Within PBE, w-boron nitride (space group P63mc, No. 186) (+3% biaxial strain in the (0001) plane, other dimensions held) is found to have an energy relative to the unstrained structure of 32.43 meV/atom and an avg. in-plane stress (+ = tension) of 27.47 GPa.
Within PET-OMat-S (machine-learned potential), NbTi5C2N2 (space group C2, No. 5) (-1% biaxial strain in the (001) plane) is found to have an energy relative to the unstrained structure of 3.148 meV/atom and an avg. in-plane stress (+ = tension) of -4.330 GPa.
Within LDA, ordered Ge0.125Si0.875 (space group Pmm2, No. 25) (+4.5% shear strain between [100] and [010]) is found to have an energy relative to the unstrained structure of 6.255 meV/atom and a τ of 2.248 GPa.
Within GFN1-xTB (tight binding), ordered InAs0.75P0.25 (space group P-43m, No. 215) (+2.4% biaxial strain in the (001) plane) is found to have an energy relative to the unstrained structure of 4.697 meV/atom and an avg. in-plane stress (+ = tension) of 1.153 GPa.
Within PET-MAD-S 1.6 (machine-learned potential), perovskite lanthanum indate (+2% biaxial strain in the (001) plane) is found to have an energy relative to the unstrained structure of 7.367 meV/atom and an avg. in-plane stress (+ = tension) of 4.117 GPa.
Within r²SCAN, Ca3GeS (space group Imma) (-4.5% uniaxial strain along [010]) is found to have an energy relative to the unstrained structure of 9.519 meV/atom and a uniaxial stress (tension positive) of -2.515 GPa.
Within PBE, hexagonal BaTiO3 (space group P63/mmc) (+2% uniaxial strain along [1-100]) is found to have an energy relative to the unstrained structure of 3.459 meV/atom and a uniaxial stress (tension positive) of 4.014 GPa.
Within vdW-DF2, a sheet of gallium(II) selenide (+1.5% biaxial strain in its plane) is found to have an energy relative to the unstrained structure of 3.413 meV/atom and a mean in-plane 2D stress (positive = tensile) of 1.023 N/m.
Within LDA, CuInSSe (space group I212121) (-1.5% biaxial strain in the (001) plane) is found to have an energy relative to the unstrained structure of 2.400 meV/atom and an avg. in-plane stress (+ = tension) of -1.146 GPa.
Within PBE+D3(BJ), PbMg2I6 (space group R3m, No. 160) (-0.8% uniaxial strain along [0001]) is found to have an energy relative to the unstrained structure of 0.151 meV/atom and a uniaxial stress (tension positive) of -0.162 GPa.
Within MACE-MPA-0 (machine-learned potential), Fe7Co (space group C2/m, No. 12) (+3% uniaxial strain along [001], other dimensions held) is found to have an energy relative to the unstrained structure of 12.20 meV/atom and a uniaxial stress (tension positive) of 10.64 GPa.
Within GFN1-xTB (tight binding), HfTi6N7 (space group I4/mmm, No. 139) (-2% biaxial strain in the (001) plane) is found to have an energy relative to the unstrained structure of 10.20 meV/atom and an avg. in-plane stress (+ = tension) of -9.788 GPa.
MgCdSn2O6 (space group R3) (+4.5% uniaxial strain along [0001]) was studied in PET-OMAD-S+D3(BJ) (machine-learned potential), where its energy relative to the unstrained structure equals 10.98 meV/atom and its uniaxial stress (tension positive) equals 6.406 GPa.
Within r²SCAN, Nb3AsP2 (space group C2, No. 5) (+2.4% biaxial strain in the (100) plane) is found to have an energy relative to the unstrained structure of 19.89 meV/atom and an avg. in-plane stress (+ = tension) of 7.857 GPa.
Within PET-OMAD-S (machine-learned potential), La2ZnTi3O10 (space group I-4m2, No. 119) (+0.8% biaxial strain in the (110) plane) is found to have an energy relative to the unstrained structure of 1.009 meV/atom and an avg. in-plane stress (+ = tension) of 1.627 GPa.
Ni2Ag3Cu2Ga (space group Pmmm, No. 47) (-3% biaxial strain in the (001) plane) was studied in SCAN (remark: doubtful: it includes the strain energy of another functional's geometry), where its energy relative to the unstrained structure equals 0.883 meV/atom.
Within LDA, CsTlF3 (space group Fm-3m, No. 225) (+2% biaxial strain in the (001) plane, other dimensions held) is found to have an energy relative to the unstrained structure of 4.034 meV/atom and an avg. in-plane stress (+ = tension) of 1.995 GPa.
Within LDA, InAl2N3 (space group P3m1, No. 156) (-4.5% biaxial strain in the (0001) plane) is found to have an energy relative to the unstrained structure of 62.54 meV/atom and an avg. in-plane stress (+ = tension) of -20.24 GPa.
IrSb3 (space group Im-3) (-2.4% uniaxial strain along [111], other dimensions held) was studied in PBEsol, where its energy relative to the unstrained structure equals 8.495 meV/atom and its uniaxial stress (tension positive) equals -4.613 GPa.
Within SevenNet-l3i5 (machine-learned potential), PbAl2ZrO6 (space group Imm2, No. 44) (-4.5% biaxial strain in the (010) plane) is found to have an energy relative to the unstrained structure of 39.58 meV/atom and an avg. in-plane stress (+ = tension) of -13.07 GPa.
Ca3PbF8 (space group Cmmm) (-1.5% biaxial strain in the (001) plane) was studied in PET-MAD-S 1.6 (machine-learned potential), where its energy relative to the unstrained structure equals 2.834 meV/atom and its avg. in-plane stress (+ = tension) equals -2.091 GPa.
Within PET-MAD-S 1.6 (machine-learned potential), Sc2TaNbRu4Si4 (space group Pm, No. 6) (+2.25% shear strain between [001] and [100]) is found to have an energy relative to the unstrained structure of 1.972 meV/atom and a τ of 1.835 GPa.
CsTlBr3 (space group Pm-3m, No. 221) (+1.5% uniaxial strain along [110]) was studied in PET-OMAD-S (machine-learned potential), where its energy relative to the unstrained structure equals 0.502 meV/atom and its uniaxial stress (tension positive) equals 0.278 GPa.
Within CHGNet 0.3.0 (machine-learned potential), hexagonal LuFeO3 (space group P63cm, No. 185) (-2.4% uniaxial strain along [0001], other dimensions held) is found to have an energy relative to the unstrained structure of 5.716 meV/atom and a uniaxial stress (tension positive) of -6.222 GPa.
Within PBE+D3(BJ), TaWMo2Se8 (space group Pmm2, No. 25) (+2.4% biaxial strain in the (010) plane) is found to have an energy relative to the unstrained structure of 14.85 meV/atom and an avg. in-plane stress (+ = tension) of 4.798 GPa.
Within PET-OMat-S+D3(BJ) (machine-learned potential), Sc3GaAl2N6 (space group Amm2) (-2.4% biaxial strain in the (100) plane) is found to have an energy relative to the unstrained structure of 17.38 meV/atom and an avg. in-plane stress (+ = tension) of -10.46 GPa.
CdAl4O7 (space group C2/c, No. 15) (-1.2% uniaxial strain along [100]) was studied in rSCAN, where its energy relative to the unstrained structure equals 0.873 meV/atom and its uniaxial stress (tension positive) equals -1.680 GPa.
Ni3S2 (space group R32) (+3% biaxial strain in the (0001) plane) was studied in MACE-MPA-0 (machine-learned potential), where its energy relative to the unstrained structure equals 14.71 meV/atom and its avg. in-plane stress (+ = tension) equals 5.537 GPa.
Within PET-MAD-S 1.6 (machine-learned potential), ordered Ge0.25Si0.75O2 (space group C2/m, No. 12) (+1% uniaxial strain along [001]) is found to have an energy relative to the unstrained structure of 0.827 meV/atom and a uniaxial stress (tension positive) of 3.069 GPa.
CoNiCu (space group Cm, No. 8) (-3% uniaxial strain along [010], other dimensions held) was studied in MACE-MPA-0 (machine-learned potential), where its energy relative to the unstrained structure equals 9.583 meV/atom and its uniaxial stress (tension positive) equals -9.741 GPa.
Within PBE, Ga2BAs3 (space group P3m1, No. 156) (+2% biaxial strain in the (0001) plane, other dimensions held) is found to have an energy relative to the unstrained structure of 8.395 meV/atom and an avg. in-plane stress (+ = tension) of 3.206 GPa.
A sheet of TaPtS3Se (+2% biaxial strain in its plane) was studied in MACE-MPA-0 (machine-learned potential), where its energy relative to the unstrained structure equals 9.071 meV/atom and its mean in-plane 2D stress (positive = tensile) equals 1.975 N/m.